First-principles data

Compound	Symmetry	Case	Method	Remark	Result
product complex of the gas-phase silylation Ni(dmap)2 + Si2H6 → Ni(SiH3)(dmap) + SiH3OCH(CH2N(CH3)2)(CH3)	-	singlet; dmap: 1-dimethylamino-2-propoxide	r2SCAN-D4//ωB97X-D3(BJ) (ωB97X-V for some structures)	not checked against measurements; spin-contaminated	enthalpy relative to the separated reactants at 298 K -42.1 kJ mol⁻¹
low quartz (silica)	-	silver atom occupying a silicon lattice site, charge +1, spin 1, about C1 symmetry, nucleus: Si with 4 O at 1.59 to 1.70 Å, 1.7 Å from the atom with the most spin, mean of 2 alike	HSE	a lower, rearranged state exists; may be spin-contaminated; the isotropic part lacks core polarization	²⁹Si A-tensor principal component of least magnitude 16.1 MHz; ²⁹Si A-tensor principal component of second-largest magnitude 17.5 MHz; largest-magnitude principal component of A(²⁹Si) 17.9 MHz
splitting of SiBrN(CH3)2* into N(CH3)2* and SiBr* on the Mo5Si3(110) surface with silicon as the outermost layer	-	-	rev-vdW-DF2	this method missed its lab check	activation energy from the adsorbed reactant 0.89 eV
monoclinic zirconium dioxide	-	fluorine–niobium defect pair (F_{i}–Nb_{Zr}), charge -2, spin 1, about C1 symmetry, nucleus: Nb with 7 O at 2.07 to 2.35 Å, part of the defect and with the most spin	r2SCAN on HSE06 geometries	transition-metal guests' couplings missed their lab check; the orbital term is left out, and may be large; in a test radical the isotropic part was over 25% off the all-electron value	anisotropic hyperfine constant b of ⁹³Nb (A∥ = a + 2b) 16.5 MHz
exchange reaction TaH2F3(g) + BH3(g) → TaH3F2(g) + BH2F(g)	-	-	CCSD(T)//ωB97X-D3(BJ)	not checked against measurements	ΔH_rxn at 298 K 16.3 kJ mol⁻¹
P substituting for Ti at the coincidence interface of C54 TiSi2(001) with N-terminated TiN(111)	-	one solute per 1.38 nm² of interface, 7:19 surface-cell match, rotation angle 4.2°, TiN under -3.1% and -3.6% in-plane strain, a shortest, c longest	r²SCAN	not checked against measurements; an idealized interface, with no sites tried inside the TiN; the solute relaxes over 1 Å off that site	solute segregation energy to the energetically preferred site from a substitutional site in bulk TiSi2 (negative if bound) -1.88 eV
single W atom adsorbed on Ag(110)	-	-	transition-state theory on r2SCAN+rVV10	this method missed its lab check on barriers; the adatom is metastable, as it's lower once it enters or rearranges the surface; the prefactor is assumed, and may be tenfold off; only a scale, as the barrier is under 3 kT	rate constant kex(250 °C) per path for exchange with a surface atom 1.9e+11 s⁻¹; rate constant kex(400 °C) per path for exchange with a surface atom 3.3e+11 s⁻¹
wet-etch step in which water, helped by H3PO4, breaks the Si-O bond of Si(OH)F2-OH in aqueous solution	-	3 extra explicit H2O, [etchant] = 1 M, associative pathway	PBE0-D3(BJ)/SMD//B3LYP-D4	this method missed its lab check; the change with temperature is unreliable	log10 of the Eyring rate constant per bond (s⁻¹) at 80 °C and 1 M etchant 5.6; log10 of the Eyring rate constant per bond (s⁻¹) at 160 °C and 1 M etchant 5.0
2×1-reconstructed (100) face of silicon with each row consisting of identically oriented NH2–Si–Si–H dimers	-	band of the C-C stretch of CH3 bonded to C (mixed with the N-C stretch of CH2 bonded to C and N; the lower in wavenumber of 2 such; 2 modes per cell) at the reacting site after the step N-H* + Hf(NEtMe)4 → N-Hf(NEtMe)3* + HNEtMe, cell area 1.2 nm²	r2SCAN+rVV10	not checked against measurements; the product may have lower forms	IR intensity per cell with the field normal to the surface 28 km/mol
M-phase (P21/c) HfO2 (111) film with 6 layers of metal ions and vacuum on both sides	-	unpassivated, 1 Si on Hf sites per 49 Å² surface cell, dopants in the subsurface cation layer	r2SCAN+rVV10	not checked against measurements	mean effective coordination number (ECoN) of Si 4.0; average Si bond length 1.656 Å; mean net atomic charge of Si from Bader analysis 3.20 e; change in bond vectors far from the dopant atoms (mean) 0.03 Å
MgO (magnesium oxide)	Fm-3m	arsenic at an interstitial site, [defect] = 1×10²⁰ cm⁻³, q = -1, ignoring scattering from mobile carriers	HSE06 (partly with r2SCAN force constants) + T-matrix and Boltzmann transport	the same calculation in r2SCAN missed its lab check on dopants that give free carriers; the defect's scattering is probably a little low	κ_lat(200 K) 36.9 W/m·K; κ_lat(400 K) 23.7 W/m·K; κ_lat(600 K) 17.1 W/m·K
bare Co(0001)	-	Cl atom (in Cl4Ta; bonded to Ta, and to 2 Co of the surface; one of 2 alike) of the adsorbed product of the step TaCl5 → TaCl4* + Cl*, coverage 1.19 per nm²	r2SCAN ΔSCF on r2SCAN+rVV10 geometries	its lab check passed, but had no case like this; the product may have lower forms	Cl 2p3/2 binding energy (referenced to the Fermi level, calibrated to one measured line) 199.02 eV
uncovered (111) face of CoSi2 with a terminal silicon–cobalt–silicon trilayer	-	O atom (bonded to Mo, and to Si of the surface) of intact adsorbed MoOCl4, θ = 0.91 nm⁻²	r2SCAN ΔSCF on r2SCAN+rVV10 geometries	its lab check passed, but had no case like this; partly dissociated, with a bond stretched by over 18%; at best metastable, as a reacted form is lower	O 1s binding energy (referenced to the Fermi level, calibrated to one measured line) 529.85 eV
wurtzite AlN with Mg on 8.33% of the cation sites and Si on 8.33% of the cation sites	-	(0001) film at +3% biaxial strain, one quasi-random Al40Mg4Si4N48 cell, uniform polarization reversal through the layered hexagonal structure	r2SCAN+rVV10	-	mean anion–cation relative displacement 1.071 Å; mean effective charge of an anion over its switching displacement -3.06 e
CdTe (cadmium telluride)	F-43m	[211] tensile deformation with full transverse and shear relaxation	r²SCAN	-	lowest normal-mode frequency of a small supercell at tensile strain ε = 17.5% (centre-of-mass translations omitted, negative for an unstable mode) 0.76 THz
transition state for the gas-phase abstraction reaction RhH(CO)4 + CF3 → Rh(CO)4 + CHF3	-	doublet reaction channel	ωB97X-D3(BJ)	-	bond-breaking Rh···H distance 1.59 Å; Rh–H Mayer BO (bond being broken) 0.71; r_C–H (forming bond) 2.12 Å; Mayer bond order between the bond-forming C and H atoms 0.10